Q: What does r²SCAN+rVV10 give for cesium adatom on free-standing monolayer hexagonal BN (remark: the electrons may not be bound; not checked against measurements)?
A: The binding energy of the free neutral atom to the sheet (positive if bound) is 0.25 eV.

Task: estimate the ωB97M-V/SMD//B3LYP-D4 result for the aqueous cleavage of the Si-Si bond of SiHF2-SiH3 (a cluster model of silicon) by water (helped by H3PO4) (3 further explicit waters, etchant at 1 mol/L, associative path) (remark: this method missed its lab check).
Answer: gas-phase electronic contribution to the activation free energy at 25 °C 82.1 kJ mol⁻¹, implicit solvation contribution to the free energy barrier at 25 °C -40.6 kJ mol⁻¹, ΔZPVE term in ΔG‡ (25 °C) 3.7 kJ mol⁻¹, thermal enthalpy term in the activation free energy at 25 °C -2.3 kJ mol⁻¹ and −TΔS‡ at 25 °C 58.0 kJ mol⁻¹

Q: What does rev-vdW-DF2 with HSE06 band edges give for Se on the N site (SeN) in ordered Sc0.125Al0.875N [Cm] (atomically ordered alloy, substitution at the 2a Wyckoff site, 4 neighbouring Al atoms, average site–Al distance 1.94 Å, atoms exchanged with the pure elements) (remark: not converged with the cell's size; not checked against measurements)?
A: The defect formation energy at mid-gap is 2.64 eV and the stable charge state q at midgap EF is 1 e.

Q: What does transition-state theory with Eckart tunneling on PBE0-D3(BJ)//ωB97X-D3(BJ) give for the homogeneous gas reaction in which WF6 and GeH4 swap ligands to yield WHF5 and GeH3F (remark: not checked against measurements)?
A: The log10 of the high-pressure-limit rate constant (cm³ molecule⁻¹ s⁻¹) at 100 °C is -32.3, the log10 of the high-pressure-limit rate constant (cm³ molecule⁻¹ s⁻¹) at 200 °C is -28.1, the log10 of the high-pressure-limit rate constant (cm³ molecule⁻¹ s⁻¹) at 300 °C is -25.4 and the log10 of the high-pressure-limit rate constant (cm³ molecule⁻¹ s⁻¹) at 400 °C is -23.5.

Q: What does r²SCAN molecular dynamics give for a recoiling F atom in aluminium trifluoride (α-AlF3, CN 2 (Al), 176-atom box at 0 K, [-0.58 -0.37 0.94 1] recoil 82° from the nearest neighbour bond, impact parameter 0.9 Å on the F atom 2.8 Å away along the path, one trajectory, PKA energy 18.8 eV)?
A: The time at which the potential energy reaches its maximum is 59.3 fs, the distance between the recoiling atom and its original site at the time of maximum PE is 2.90 Å, the minimum Al–Al distance reached in the cell is 3.05 Å, the minimum Al–F distance reached in the cell is 1.53 Å and the minimum F–F distance reached in the cell is 1.50 Å.

Task: estimate the HSE06 on r²SCAN geometries result for an O atom (bonded to 3 In and 1 Ga; 3.87 Å from the defect) at interstitial H (charge +1; as a hydroxyl; nearest metals In at 2.5 Å, Zn at 2.5 Å, Zn at 2.5 Å, Ga at 2.8 Å and Zn at 3.1 Å) in amorphous InGaZnO4 (remark: such values missed their lab check; a learned potential made the glass).
Answer: ¹⁷O C_Q 2.00 MHz

Task: estimate the ωB97X-D3(BJ) result for the reactant complex of the gas-phase abstraction Rh(Me-amd)(CO)2 + O → Rh(CH3NC(CH3)NCH2)(CO)2 + OH (triplet; Me-amd: N,N'-dimethylacetamidinate).
Answer: carbon–hydrogen distance for the bond that the reaction cleaves 1.10 Å, C-H MBO (bond broken on reaction) 0.95, r_O–H (bond formed during the reaction) 3.00 Å and O–H Mayer BO (bond made in the reaction) 0.00

Task: estimate the r²SCAN + transition-state theory result for amorphous gallium zinc oxide (Ga:Zn = 5:1 in atomic ratio) with interstitial hydrogen (independent structural model 6 with 174 atoms) (remark: a learned potential made the glass; not checked against measurements).
Answer: kinetic isotope effect for diffusion, DH/DD, at 100 °C 2.3, kinetic isotope effect for diffusion, DH/DD, at 200 °C 1.8, kinetic isotope effect for diffusion, DH/DD, at 300 °C 1.6 and kinetic isotope effect for diffusion, DH/DD, at 400 °C 1.5

Q: What does RPBE on rescaled r²SCAN geometries give for a free-standing 1.28 nm thick (0001) film of tungsten monocarbide [P-6m2] (thickness 9 atomic layers, two W-terminated surfaces, plus an ordered top-side F adlayer, areal density 6.8 at./nm²) (remark: not checked against measurements)?
A: The E_ads per F atom (vs. ½ F2, negative = exothermic, ZPE excluded) is -3.45 eV.

Q: What does r²SCAN+rVV10//rev-vdW-DF2 give for the reaction HI* → H* + I* on Ru(0001) precovered with 1.3 dmbd per nm² (1.59 nm² cell, dmbd: 2,3-dimethylbutadiene) (remark: the same calculation in rev-vdW-DF2 missed its lab check on clean surfaces' barriers)?
A: The energy barrier for the surface reaction from the adsorbed initial state is 0.18 eV and the reverse barrier height, Eb,rev, from products at infinite separation on the surface is 2.71 eV.

Q: What does HSE06 give for Y on Ge's site in rutile GeO2 [P42/mnm] (net spin 2 μB at charge +1 and 1 μB at charge 0) (remark: such energies were too low in their lab check)?
A: The vertical emission energy for recombination of a conduction band electron with the defect in charge state +1 is 2.39 eV and the vertical valence-band-to-defect transition energy, initial charge +1 is 1.38 eV.

Q: What does r²SCAN+rVV10 on r²SCAN geometries give for an additional yttrium atom in the amorphous Ta2O5 matrix (q = +3, mean over supercells) (remark: not checked against measurements; a learned potential made the glass)?
A: The migration barrier over 10 Å from the lowest-energy site is 2.80 eV.

Q: What does harmonic transition-state theory on optB88-vdW//rev-vdW-DF2 give for the elementary step MoO2Cl2* → MoO2Cl* + Cl* on the Si-terminated (110) surface of Mo3Si at a preadsorbed Si coverage of 8.9 nm⁻² (periodic surface cell of 1.35 square nanometres) (remark: the same calculation in rev-vdW-DF2 missed its lab check on clean surfaces' barriers; an adsorbed state may be short-lived; no saddle, as the path falls straight to the products; may be too fast, as any rise to the separated fragments isn't counted)?
A: The log10 of the forward rate constant in s⁻¹ at 200 °C is 10.2, the log10 of the forward rate constant in s⁻¹ at 300 °C is 10.6 and the log10 of the forward rate constant in s⁻¹ at 400 °C is 10.8.

Task: estimate the LAK + Landauer transport result for the Σ9 (221) symmetric tilt grain boundary about the [1-10] axis in CsCl-type NiAl with Ti in place of Al (solute concentration per unit boundary area: 1.35 nm⁻²) (remark: the same calculation in r2SCAN missed its lab check on pure metals' clean boundaries; a lower structure may exist; may not be converged).
Answer: ΔγGB (specific resistance change from the clean GB) 0.030 fΩ m², area-normalized resistance 1.21 fΩ m², ⟨R⟩, average electron reflection probability 56.1 % and Landauer conductance per unit area 0.4647 ×10¹⁵ S/m²

Q: What does ωB97X-V give for the gas-phase reaction Ru(cymene) + Si(OH)3(Si(OH)3) → Ru(Si(OH)3)2(cymene) (second reactant: a molecular model of an oxygen vacancy, which is an Si-Si bond; surface modeled: silica; cymene: p-cymene)?
A: The Hirshfeld charge of Ru in the first reactant is 0.19 e.

Task: estimate the r²SCAN result for an O atom (bonded to 3 In and 1 Zn; 2.72 Å from the defect) at two interstitial H from a split H2 (charge 0; as one H on metal and a hydroxyl; the metals nearest to either H are Zn at 1.6 Å, In at 2.7 Å, In at 2.8 Å, Zn at 2.8 Å and In at 3.1 Å) in a-InGaZnO (In:Ga:Zn = 2:1:2) (remark: not checked against measurements; a learned potential made the glass; with the core hole its sign may differ).
Answer: initial-state O 1s binding energy relative to the average for oxygen in the defect-free film 0.11 eV and initial-state O 1s core-level binding energy shift relative to the same atom in the defect-free structure -0.41 eV

Q: What does HSE06 give for the O-vacancy pair (O_{i}–V_{Si}) in 4H-carborundum (at the k site of the Si sublattice, magnetization 1 μB (charge state -1) and 0 μB (charge state -2), metastable geometry in charge state -1) (remark: the same atoms are lower as another defect; such values missed their lab check)?
A: The Franck–Condon relaxation energy in charge state -1 after a vertical transition from charge state -2 is 0.40 eV, the Huang–Rhys S of the final charge state -1 after a vertical transition at the geometry of charge state -2 is 5.4, the effective phonon frequency ħΩ for charge state -1 in the -1/-2 configuration coordinate diagram is 66 meV, the Franck–Condon relaxation energy in charge state -2 after a vertical transition from charge state -1 is 0.39 eV, the Huang–Rhys S of the final charge state -2 after a vertical transition at the geometry of charge state -1 is 5.3 and the effective phonon frequency ħΩ for charge state -2 in the -1/-2 configuration coordinate diagram is 67 meV.

Task: estimate the PBEsol on HSE06 geometries result for the Si-Mg pair (SiHf–MgHf) in o-hafnium(IV) oxide [Pca21] (charge -3, spin 1/2, about C1 symmetry, nucleus: Hf with 7 O at 2.08 to 2.21 Å, 3.3 Å from the atom with the most spin) (remark: the electron may be partly the host's own; the isotropic part lacks core polarization).
Answer: A_iso(¹⁷⁷Hf) 10.5 MHz and ¹⁷⁷Hf anisotropic hyperfine parameter b (A∥ = a + 2b) 0.76 MHz

Q: What does RPBE give for Sb_1 on Al(110) (remark: not checked against measurements)?
A: The adatom adsorption energy E_ads (gas-phase atom as zero, negative if bound) is -3.222 eV.

Q: What does HISS give for O_i near the Al2SiO5/GaN(0001) interface (0.0 Å into the amorphous Al2SiO5 from interface 2, the N face, (000-1), of GaN against Al2SiO5, bonded to 1 Al + 3 Ga at charge +2, bonded to 1 Ga + 2 Si at charge -2, Fermi level at the VBM of GaN, against O2 molecules) (remark: one site in one model; its depth differs with its charge; not checked against measurements)?
A: The E_f (q = +1) is -1.10 eV.

Q: What does rev-vdW-DF2 give for Sc in place of one Al atom 1.1 Å below the Al-terminated Al3Ta(110) surface (remark: this method missed its lab check on pure metals)?
A: The substitutional energy of Sc at the Al site (μ_Sc and μ_Al from the pure solids) is 0.48 eV and the segregation energy ΔE_seg referenced to a like site 4.0 Å beneath the surface (negative values favour this site) is -0.11 eV.

Task: estimate the r²SCAN+rVV10 result for the band of the bend of SiH bonded to three Si (2 modes per cell) at the reacting site before the step N-H* + Hf(NEtMe)4 → N-Hf(NEtMe)3* + HNEtMe on dimerized Si(100)-(2×1) slab with one Si–NH2 and one Si–H bond per dimer (all Si–NH2 on the same side of the row) (slab model with a cell area of 1.2 nm²).
Answer: intensity-weighted mean harmonic frequency 620 cm-1 and harmonic frequency with H replaced by D 462 cm-1

Q: What does r²SCAN on r²SCAN+rVV10 geometries give for the adsorbed product of the step SiH4 → SiH3* + H* on bare Cu(110) (coverage 0.93 per nm²) (remark: the product may have lower forms)?
A: The work function after adsorption is 4.53 eV.

Q: What does PW6B95-D3(BJ)//ωB97X-D3(BJ) give for an intermediate complex in the ligand exchange WH2(O)Cl2 + BH3 → WH3(O)Cl + BH2Cl in the gas phase (singlet spin state, old bonds retained alongside the new) (remark: not checked against measurements)?
A: The enthalpy relative to the separated reactants at 298 K is -95.2 kJ mol⁻¹.